Pb4CdF10 (lead cadmium fluoride) (R-3m); r²SCAN; energy of formation -2.5 eV per atom
LaEuGe2O7 (C2); r²SCAN; electrons per atom (filled shells, O 2p) 4.9; band centre from the valence band top (filled shells, O 2p) -2.17 eV
KLiVCl6 (C2); r2SCAN+U+rVV10; quadrupole coupling size (Li) 0.014 MHz; highest NQR line (Li) 0.008 MHz; field gradient Vzz (V) 9.87 ×10²¹ V/m²; field gradient's asymmetry (V) 0.19; quadrupole coupling size (V) 12.4 MHz; highest NQR line (V) 2.65 MHz
Sr5ZnGa6S15 (strontium zinc gallium sulfide) (Ama2); r2SCAN shifted to the HSE06 gap; refractive index at 589 nm (along a) 2.31; refractive index at 589 nm (along b) 2.30; refractive index at 589 nm (along c) 2.30